DFT results

| Formula | Space group | Case | Method | Strain energy E_s [meV per atom] | Average in-plane stress (tensile positive) [GPa] |
|---|---|---|---|---|---|
| Ga2O3 | Pbcn | +1% biaxial strain in the (010) plane | PBEsol | 2.307 | 3.845 |